Simulation summary

1. Y3RhZn2 (space group P4/mmm): DFT (PBEsol) density of states N(E) averaged over approximately E<sub>F</sub> ± 0.4 eV 0.710 states/eV per atom
2. trigonal HfMoN (space group P3m1), C<sub>N</sub>, 1 in every 9 substituted: optB88-vdW density of states N(E) averaged over approximately E<sub>F</sub> ± 0.4 eV 0.363 states/eV per atom
3. monoclinic CaPtAl<sub>4</sub> (space group P2<sub>1</sub>/m): DFT (r2SCAN) density of states N(E) averaged over approximately E<sub>F</sub> ± 0.4 eV 0.295 states/eV per atom
4. hexagonal Be<sub>2</sub>Hf (space group P6/mmm), Nb<sub>Hf</sub>, 1 in every 12 substituted: DFT (PBEsol) density of states N(E) averaged over approximately E<sub>F</sub> ± 0.4 eV 0.558 states/eV per atom
5. hexagonal Ta<sub>3</sub>NiS<sub>6</sub> (space group P6<sub>3</sub>22): hybrid DFT (HSE06) density of states N(E) averaged over approximately E<sub>F</sub> ± 0.4 eV 0.244 states/eV per atom, spin polarization near the Fermi level 22.05 %, maximum spin magnetic moment on a single atom 1.449 μ_B
6. La2AuAl7 (space group C222), Sn substituting for Al (site 5 of 5), 1 in 21: AM05 density of states N(E) averaged over approximately E<sub>F</sub> ± 0.4 eV 0.403 states/eV per atom
7. Rh3Ga2Al2 (space group R-3m), Zn substituting for Al, 1 in 8: DFT (r2SCAN) density of states N(E) averaged over approximately E<sub>F</sub> ± 0.4 eV 0.406 states/eV per atom
8. rhombohedral Sb (space group R-3m), Mg substituting for Sb, 1 in 32: HSE12s density of states N(E) averaged over approximately E<sub>F</sub> ± 0.4 eV 0.167 states/eV per atom
9. orthorhombic CoNiAgCu (space group Pmm2), Cd<sub>Ag</sub>, 1 in every 8 substituted: r²SCAN+rVV10 density of states N(E) averaged over approximately E<sub>F</sub> ± 0.4 eV 0.657 states/eV per atom, spin polarization near the Fermi level -52.27 %, total magnetic moment per cell 19.65 μ_B, maximum spin magnetic moment on a single atom 2.061 μ_B
10. L12 Pt3Ag (space group Pm-3m), Zr substituting for Pt, 1 in 24: hybrid DFT (HSE06) density of states N(E) averaged over approximately E<sub>F</sub> ± 0.4 eV 0.558 states/eV per atom
11. orthorhombic distrontium copper trioxide (Sr<sub>2</sub>CuO<sub>3</sub>) (space group Immm), Cl<sub>O</sub> (next to 2 Cu), 1 in every 15 substituted: BLYP density of states N(E) averaged over approximately E<sub>F</sub> ± 0.4 eV 0.157 states/eV per atom
12. Fe2PtNi (space group I4/mmm), Ru substituting for Fe, 1 in 16: N12 density of states N(E) averaged over approximately E<sub>F</sub> ± 0.4 eV 0.882 states/eV per atom, spin polarization near the Fermi level -24.12 %, maximum spin magnetic moment on a single atom 2.731 μ_B
13. rhombohedral V<sub>4</sub>Mo<sub>3</sub> (space group R-3m), v<sub>V</sub>[0] (site 1 of 2), 28 atoms per supercell: hybrid DFT (HSE06) density of states N(E) averaged over approximately E<sub>F</sub> ± 0.4 eV 0.727 states/eV per atom
14. ScTiIr (space group P31m), Mn substituting for Ti, 1 in 9: HSE12s density of states N(E) averaged over approximately E<sub>F</sub> ± 0.4 eV 0.705 states/eV per atom, spin polarization near the Fermi level -1.95 %, total magnetic moment per cell 0.538 μ_B, maximum spin magnetic moment on a single atom 4.481 μ_B
15. tetragonal LaYIn<sub>6</sub> (space group P4/mmm), Tl<sub>In</sub> (next to 8 In, 2 La and 2 Y), 1 in every 24 substituted: DFT (LDA) density of states N(E) averaged over approximately E<sub>F</sub> ± 0.4 eV 0.455 states/eV per atom
16. tetragonal CaY<sub>2</sub>Pd (space group P4/mmm), V<sub>Pd</sub>[0], 32 atoms per supercell: DFT (PBEsol) density of states N(E) averaged over approximately E<sub>F</sub> ± 0.4 eV 1.212 states/eV per atom
17. orthorhombic Nb<sub>13</sub>Rh<sub>3</sub> (space group Amm2), Au<sub>Rh</sub> (next to 12 Nb and 2 Rh), 1 in every 6 substituted: DFT (PBEsol) density of states N(E) averaged over approximately E<sub>F</sub> ± 0.4 eV 0.839 states/eV per atom
18. hexagonal Y<sub>8</sub>Ru (space group P-62m): rev-vdW-DF2 density of states N(E) averaged over approximately E<sub>F</sub> ± 0.4 eV 1.292 states/eV per atom
19. monoclinic SrAu<sub>3</sub>Ge (space group C2/m), Sr<sub>i</sub>[0], 30 atoms per supercell: r²SCAN+SOC (remark: doubtful: the average over energy may be far from the value at the Fermi level itself, and can even change the other way) density of states N(E) averaged over approximately E<sub>F</sub> ± 0.4 eV 0.363 states/eV per atom
20. tetragonal WMo<sub>2</sub>Ga (space group P4<sub>2</sub>/mmc): hybrid DFT (HSE06) density of states N(E) averaged over approximately E<sub>F</sub> ± 0.4 eV 0.356 states/eV per atom, G<sub>H</sub> 139.8 GPa, E<sub>VRH</sub> 356.4 GPa, single-crystal elastic constant C11 501.1 GPa, single-crystal elastic constant C12 151.9 GPa, single-crystal elastic constant C13 134.8 GPa
21. Si4GeSn3 (space group Cmm2), neutral Si vacancy (next to 1 Ge, 2 Si and 1 Sn), 32-atom cell: hybrid DFT (HSE06) density of states N(E) averaged over approximately E<sub>F</sub> ± 0.4 eV 0.163 states/eV per atom
22. monoclinic Hf<sub>4</sub>Pt<sub>3</sub>Au (space group Pm), Pd<sub>Au</sub>, 1 in every 4 substituted: r²SCAN+rVV10 density of states N(E) averaged over approximately E<sub>F</sub> ± 0.4 eV 0.588 states/eV per atom
23. HfFe4Ni (space group F-43m): DFT (PBEsol) density of states N(E) averaged over approximately E<sub>F</sub> ± 0.4 eV 1.117 states/eV per atom, spin polarization near the Fermi level -27.10 %, G<sub>H</sub> 98.48 GPa, E<sub>VRH</sub> 252.1 GPa, single-crystal elastic constant C11 294.4 GPa, single-crystal elastic constant C12 138.9 GPa
24. AlB2-type TiB2 (space group P6/mmm): BEEF-vdW density of states N(E) averaged over approximately E<sub>F</sub> ± 0.4 eV 0.146 states/eV per atom
25. trigonal IrCoPbO<sub>6</sub> (space group P312), O<sub>i</sub>[0], 27 atoms per supercell: DFT (PBEsol) density of states N(E) averaged over approximately E<sub>F</sub> ± 0.4 eV 0.656 states/eV per atom, spin polarization near the Fermi level -1.85 %, maximum spin magnetic moment on a single atom 0.201 μ_B
26. D022 NbPd3 (space group I4/mmm), Zr substituting for Pd (site 1 of 2), 1 in 27: r²SCAN-L density of states N(E) averaged over approximately E<sub>F</sub> ± 0.4 eV 0.571 states/eV per atom
27. monoclinic Nb6C5 (space group C2/m), Pb substituting for Nb (site 2 of 2), 1 in 18: TM density of states N(E) averaged over approximately E<sub>F</sub> ± 0.4 eV 0.361 states/eV per atom
28. monoclinic HfZr<sub>6</sub>N<sub>7</sub> (space group C2/m), O<sub>i</sub>[0], 28 atoms per supercell: HSE12s density of states N(E) averaged over approximately E<sub>F</sub> ± 0.4 eV 0.238 states/eV per atom
29. tetragonal Nb<sub>3</sub>VCr<sub>2</sub>Co<sub>2</sub> (space group I4mm): BEEF-vdW density of states N(E) averaged over approximately E<sub>F</sub> ± 0.4 eV 1.086 states/eV per atom, E<sub>mix</sub> (ref. V<sub>2</sub>CrCo and Nb<sub>2</sub>CrCo, both P4/mmm) 26.93 meV atom⁻¹
30. monoclinic Nb<sub>2</sub>V<sub>5</sub>Mo<sub>5</sub> (space group C2/m): hybrid DFT (HSE06) density of states N(E) averaged over approximately E<sub>F</sub> ± 0.4 eV 0.714 states/eV per atom
31. monoclinic V<sub>3</sub>Mo<sub>5</sub>N<sub>8</sub> (space group P2/m), v<sub>V</sub>[0] (site 1 of 2), 32 atoms per supercell: DFT (r2SCAN) density of states N(E) averaged over approximately E<sub>F</sub> ± 0.4 eV 0.302 states/eV per atom, spin polarization near the Fermi level -3.69 %, total magnetic moment per cell 0.156 μ_B, maximum spin magnetic moment on a single atom 1.381 μ_B
32. monoclinic HfTa<sub>4</sub>Nb<sub>2</sub>C<sub>7</sub> (space group C2/m), N<sub>i</sub>[0], 28 atoms per supercell: DFT (PBEsol) density of states N(E) averaged over approximately E<sub>F</sub> ± 0.4 eV 0.292 states/eV per atom